Computed values

1. the reaction CH3C* → CH3* + C* on Co(0001): RPBE//rev-vdW-DF2 E$_{TS}$ − E$_{IS}$, with the adsorbed reactant as initial state 1.95 eV
2. interstitial H near the interface of HfO2/SiO2 on Si(001), 0.2 Å into the amorphous SiO2 from interface 1, the upper (001) face of Si against SiO2, bonded to 2 Si at charge +1, bonded to 1 Si at charge -1: HSE06 (remark: one site in one model; its depth differs with its charge) net spin polarization N↑ − N↓ in charge state +1 0.00 μB, H–Si bond length, the shortest bond of the H atom, in charge state +1 1.623 Å, net atomic charge on the H atom from IAO population analysis, charge state +1 -0.16 e
3. gaseous SnF2⁺, doublet, cation of: tin difluoride: ωB97X-D3(BJ) distance from central Sn to ligand F 1.871 Å, F–Sn–F angle 117 deg
4. otherwise H-covered Si(110), reaction GeH3* + H* → GeH2* + H2(g) (elimination from an adsorbed fragment; the group's H leaves with the other site's H) at two bonded surface atoms (Si-GeH3 and Si-H), 1.25 nm² cell: r²SCAN+rVV10 R(H-H) in the transition-state geometry, new bond 0.80 Å, transition-state interatomic distance of the Ge–H bond broken in the reaction 2.26 Å, transition-state interatomic distance of the Si–H bond broken in the reaction 2.32 Å, lower bound on the magnitude of the imaginary frequency at the transition state 178 1/cm
5. SiH$_{3}$I–TiSi$_{2}$(131) adsorption system (Strukturbericht C54 substrate, Si/Ti termination, Miller indices in the a < b < c setting): detailed balance with unit sticking on optB88-vdW//rev-vdW-DF2 (remark: the same calculation in rev-vdW-DF2 missed its lab check on binding energies; some starts fell apart, so it may be short-lived) base-10 logarithm of the desorption rate constant in s⁻¹ at 200 °C -1.0, base-10 logarithm of the desorption rate constant in s⁻¹ at 300 °C 2.0, base-10 logarithm of the desorption rate constant in s⁻¹ at 400 °C 4.1
6. LaRh3 [P63/mmc], r2SCAN structure: r²SCAN with spin–orbit coupling ρ₀λ product along a (constant mean free path approximation) 13.0 ×10⁻¹⁶ Ω m², c-axis ρ₀λ figure of merit in the constant-mean-free-path approximation 17.2 ×10⁻¹⁶ Ω m², ρλ (constant λ, from direction-averaged σ) 14.2 ×10⁻¹⁶ Ω m²
7. freestanding HfO$_{2}$ membrane with (101) faces and 8 cation layers, derived from the polar oIII polymorph (Pca2_1), 3 adsorbed H$_{2}$O per face in a 36 Å² cell, negative face given 1 H⁺ taken from the positive face, polar direction c: r²SCAN+rVV10 (remark: not checked against measurements) effective co-ordination number of cation layer 7, counting inwards from the face with positive bound polarisation charge 6.9, effective co-ordination number of cation layer 8, counting inwards from the face with positive bound polarisation charge 6.2
8. CH$_{3}$N(ads) → CH$_{3}$(ads) + N(ads) on the Rh(111) surface: r²SCAN+rVV10//rev-vdW-DF2 (remark: not checked against measurements; the slab's lower magnetic state isn't used) reaction energy E$_{rxn}$, non-interacting separate adsorbates 0.16 eV
9. a-InGaZnO$_{4}$, O atom (of a hydroxyl; neighbours In at 2.15 Å (which has 6 O), Zn at 2.25 Å (5 O), In at 2.31 Å (6 O); H at 0.975 Å; 0.97 Å from the defect) at interstitial H (charge -1; as a hydroxyl; nearest metals Ga at 2.7 Å, In at 2.8 Å, In at 2.8 Å, Zn at 2.9 Å and In at 2.9 Å): HSE06 on r²SCAN geometries (remark: such values missed their lab check; a learned potential made the glass; it may ionize in a larger cell; metals trap two of the electrons, and in HSE06 such forms are almost never as stable as charge +1) nuclear quadrupole coupling constant C_Q of ¹⁷O -5.75 MHz, quadrupole asymmetry parameter η 0.53
10. surface reaction CH$_{2}$CH_ads → CH$_{2}$_ads + CH_ads over Ir(111): rev-vdW-DF2 (remark: not checked against measurements) reaction energy E$_{rxn}$, non-interacting separate adsorbates -0.24 eV
11. the aqueous cleavage of the Si-C bond of Si(OSiH3)3-CH3 (a cluster model of a low-k organosilicate) by HF, 3 further explicit waters, etchant at 1 mol/L, direct path with no adduct: B3LYP-D4/C-PCM (remark: this method missed its lab check) G(top) − G(bottom) at 25 °C for the two points that set the ωB97M-V barrier 195.6 kJ/mol
12. dication [Ni(OH)(H$_{2}$O)$_{5}$]²⁺ in water, octahedral structure, 2S + 1 = 4: B3LYP-D4/C-PCM with no outer waters (remark: a ligand is largely a radical, so the oxidation state is only formal) O–H bond length for the most positively charged H 0.983 Å, E$_{ZPE}$ 357.5 kJ/mol, Ni coordination number 6
13. intermediate in the aqueous cleavage of the Ge-Ge bond of GeH(SiH3)2-GeH3 (a cluster model of SiGe) by F⁻, 3 further explicit waters, etchant at 1 mol/L, direct path with no adduct; at this point: with the bond broken and a new group on the center: ωB97M-V/SMD//B3LYP-D4 IAO charge on the central Ge atom 0.51 e, IAO partial charge of the leaving germanium atom -0.38 e
14. rutile TiO$_{2}$ with 1 Mg_Ti and 1 V_O per 8-f.u. cell, coherent epitaxial (101) film on IrO$_{2}$, most stable of the arrangements tested, P1 structure: r²SCAN+rVV10 (remark: not checked against measurements; for one orientation of the dopants) energy cost of straining the stress-free cell 12.5 meV per formula unit, average in-plane stress σ$_{avg}$ (> 0 for tension) -4.0 GPa, in-plane strain imposed via the basal lattice parameter (positive = tensile) -2.72 %, in-plane strain imposed via lattice parameter c (positive = tensile) 5.99 %
15. Al1 Lu1 [Pbcm], after r2SCAN structural relaxation, unit cell with c < a < b: PBEsol + Boltzmann transport with a constant relaxation time (remark: the same calculation in r2SCAN missed its lab check on Hall coefficients for a constant mean free path; the mean Hall coefficient's sign depends on the scattering that is assumed) ordinary low-field Hall coefficient R$_{H}$ for B ∥ a at 295 K (negative for electrons) 0.898 ×10⁻¹⁰ m³/C, ordinary R$_{H}$ (B ∥ b, B → 0, 295 K) -1.58 ×10⁻¹⁰ m³/C, ordinary weak-field Hall coefficient at 295 K with the field along the c axis (negative for electron-like carriers) 0.803 ×10⁻¹⁰ m³/C, direction-averaged ordinary low-field Hall coefficient R$_{H}$ at 295 K (negative for electrons) 0.041 ×10⁻¹⁰ m³/C
16. monoclinic ZrO2(010) between TiN(001) electrodes with 5.5 more O per nm², O atom (bonded to 3 Ti at 1.88 to 2.05 Å; bonded to the added Ti; 1.8 Å into the monoclinic ZrO2(010) from the electrode's outer plane) at Ti on Zr's site (3.0 Å into the monoclinic ZrO2(010) from the electrode's outer plane) in a stack: r²SCAN (remark: one small model of the interface) oxygen net charge from Bader partitioning of the ground-state density -1.14 e, screening charge (electrons gained) on the core-hole atom in bands within roughly 1 eV of E$_{F}$ 0.00
17. Si(001)-(2×1) with no spectator adsorbates around the reaction site, reaction CH3* + H* → CH4(g) (recombinative desorption) at the two atoms of one dimer (Ge-CH3 and Ge-H), lateral cell area of 2.36 nm²: rev-vdW-DF2//r²SCAN+rVV10 (remark: r2SCAN+rVV10 missed its lab check on barriers; a higher saddle may lie on the way; other bonds change too; the surface rearranged as it relaxed) E$_{act}$ 2.01 eV, activation energy of the reverse reaction starting from the adsorbed products 1.52 eV
18. In1 P1, C replacing In (CIn), q = +1: r²SCAN distance of the carbon atom from its nominal lattice position 0.00 Å
19. Si-N bond scission by aqueous H$_{2}$SO$_{4}$ in SiF$_{3}$-N(SiH$_{3}$)$_{2}$ (a model cluster for Si3N4), 3 extra explicit H2O, [preassociated etchant] = 1 M, associative mechanism: r²SCAN-D4/SMD//B3LYP-D4 (remark: this method missed its lab check; in ωB97M-V/SMD it lies below a neighboring minimum, so is no barrier from that side) free energy of the H-transfer transition state TS3 relative to the isolated reactants at 25 °C 33.7 kJ/mol
20. Al$_{2}$O$_{3}$(0001) (α phase, clean surface), N atom (bonded to 2 C and Si, and to Al of the surface) of intact adsorbed SiMe3(NMe2), surface coverage 0.73 nm⁻²: HSE06 ΔSCF on r²SCAN+rVV10 geometries (remark: not checked against measurements) shift in nitrogen 1s binding energy from its value for N bonded to 2 C and one Si in N,N-dimethyltrimethylsilylamine vapour 1.20 eV
21. the reaction 3 Mo(CO)6(g) + SiCl4(g) + 2 H2(g) → Mo3Si(s) + 18 CO(g) + 4 HCl(g): r²SCAN+rVV10//rev-vdW-DF2 (remark: this method missed its lab check, putting depositions too far uphill) electronic reaction energy ΔE$_{r}$ 17.56 eV, reaction free energy at 200 °C with each gas at 1 bar 5.51 eV, reaction free energy at 300 °C with each gas at 1 bar 3.21 eV, reaction free energy at 400 °C with each gas at 1 bar 0.94 eV
22. ScAl [Pm-3m]: RPBE (remark: not checked against measurements) unbound Schottky defect formation energy per f.u. 1.42 eV, energy to form two complementary antisites, unbound and far apart 1.73 eV, formation energy of an Sc Frenkel pair (isolated vacancy and interstitial) 4.59 eV, formation energy of an Al Frenkel pair (isolated vacancy and interstitial) 3.72 eV
23. non-crystalline In–Ga–Zn oxide with [In]:[Ga]:[Zn] = 1:2:1, O atom (neighbours Ga at 1.86 Å (which has 5 O), Zn at 1.88 Å (4 O), In at 2.20 Å (5 O); 3.08 Å from the defect) at an O vacancy (charge 0; the missing O was bonded to 3 In; nearest metals In at 1.8 Å, In at 2.0 Å, In at 2.6 Å, Ga at 3.4 Å and Ga at 4.0 Å), broadening = 1 eV, energy calibrated to expt. ZnO peak: r²SCAN with a full core hole (remark: such values missed their lab check; a learned potential made the glass; includes a lasting rearrangement of the glass) O K-edge XANES onset energy at σ = 0.25 Mb 531.81 eV, O K-edge XAS centroid (528–548 eV) 538.79 eV, 1st peak energy in O K-XANES (of 5 peaks) 533.7 eV, position of the 2nd of 5 oxygen K-edge absorption peaks 535.3 eV, O K-edge XAS peak energy E$_{peak}$ (3rd of 5) 537.4 eV, position of the 4th of 5 absorption peaks at the O K edge 541.3 eV
24. model SiOCH: methylated a-SiO$_{2}$, 2.8 Si-CH$_{3}$ nm⁻², 1.4 OH nm⁻², bis(ethylcyclopentadienyl)ruthenium adsorbed on a full inhibitor layer of HCOOH (bound by HCOOH + OH* → CHO2* + H2O; 1.4 per nm²), slab cell with a surface area of 1.45 nm²: rev-vdW-DF2//r²SCAN+rVV10 (remark: not checked against measurements; one patch of a glass that a learned potential made; the slab may have a lower form) adsorption energy for molecular (undissociated) adsorption, negative if favourable -0.61 eV